Calculated properties

At the LC-ωPBE-D3(BJ)/SMD//B3LYP-D4 level, the aqueous oxidation of the Ge-H bond of GeH(GeH3)2-H (a cluster model of germanium) by H2O2 (1 further explicit water, etchant at 1 mol/L, one-step oxidation) (remark: this method missed its lab check; the change with temperature is unreliable; B3LYP-D4 and ωB97M-V disagree, so the saddle may be misplaced; ωB97M-V's barriers for Ge and SiGe are far above those from measured etch rates) shows a log10 of the reaction rate per bond in 1/s from the Eyring equation at 80 °C with 1 M etchant of -16.0.
According to harmonic transition-state theory on optB88-vdW//rev-vdW-DF2, the surface reaction SiClCH₂CHCH₂_ads → CH₂CHCH₂_ads + SiCl_ads at the Co/Si-terminated (100) surface of CoSi (remark: the same calculation in rev-vdW-DF2 missed its lab check on barriers) has a lg(k_fwd/s⁻¹) at 200 °C of 2.8, a lg(k_fwd/s⁻¹) at 300 °C of 4.6, a lg(k_fwd/s⁻¹) at 400 °C of 5.8 and a base-10 logarithm of the per-site reverse rate constant in s⁻¹ at 300 °C and unit coverages of 6.3.
According to DFT-r2SCAN, Cd_Ru at the (0001) I1 stacking fault in Ru [P6₃/mmc] has a cadmium Bader net charge at the nearest site to the fault plane of 0.25 e, a nearest-neighbor distance of Cd on the site nearest the fault plane of 2.735 Å, a Bader charge of Cd far from the fault of 0.26 e, a Cd nearest-neighbour distance far from the fault plane of 2.713 Å and a relaxation volume Ω_rel in the bulk-like region distant from the fault of 4.9 Å³.
According to r2SCAN-D4//ωB97X-D3(BJ), the gas-phase ion-pair formation e⁻ + ZnMe(OH) → ZnMe⁺ + OH⁻ + e⁻ (remark: not checked against measurements) has a thermochemical onset at 0 K of 10.09 eV.
At the scalar-relativistic CCSD(T) level, an isolated C⁰–Na⁰ atom pair (lowest electronic state found, relative to the separate atoms) (remark: not checked against measurements) shows an interaction potential at an internuclear distance of 0.7 Å of 66.35 eV, an interaction potential at an internuclear distance of 0.8 Å of 41.76 eV, an interaction potential at an internuclear distance of 0.9 Å of 27.50 eV, an interaction potential at an internuclear distance of 1 Å of 18.94 eV, an interaction potential at an internuclear distance of 1.1 Å of 13.40 eV and an interaction potential at an internuclear distance of 1.2 Å of 9.522 eV.
According to ωB97M-V/C-PCM//B3LYP-D4, the aqueous-phase reaction between HCl and Ge(OH)₃(OGe(OH)₃) producing GeCl(OH)₃ and Ge(OH)₄ (undissociated molecules at 1 mol/L in pure water, no explicit solvent) (remark: checked against only a few measurements) has a reaction free energy at 25 °C of -25.5 kJ/mol.
According to transition-state theory on HSE06-D3(BJ)//r2SCAN+rVV10, the reaction [C4H10O3P]H* + Hf(NMe2)4 → [C4H10O3P]Hf(NMe2)3* + HNMe2 (Hf(NMe2)4 = tetrakis(dimethylamido)hafnium) at a full inhibitor layer of butylphosphonic acid (bound by BuPO3H2 + OH* → PC4H10O3* + H2O; 4.5 per nm²), less one molecule per cell, on hydroxylated monoclinic ZrO₂(1̄11) with 4.5 bridging OH nm⁻² (1.33 nm² cell, gas at 10 Pa) (remark: not checked against measurements; a chelated product may be lower; the reference layer relaxed to a lower form; with estimated vibrations) has a kB T² d ln k_des/dT for the gaseous product at 250 °C of 0.68 eV and a log10 k in s⁻¹ for the product desorption step at 250 °C of 12.9.
At the rev-vdW-DF2//r2SCAN+rVV10 level, the reaction HCl(g) → HCl(surface, split or whole) on hydroxylated anatase TiO2(001), with 4.7 terminal OH per nm², after adsorbing 6.2 HCl per nm² (1.28 nm² cell) (remark: not checked against measurements) shows an average reaction energy from zero to this coverage of -0.75 eV and a ΔEr averaged over the coverage interval starting at 4.7 nm⁻² and ending at this coverage of -0.35 eV.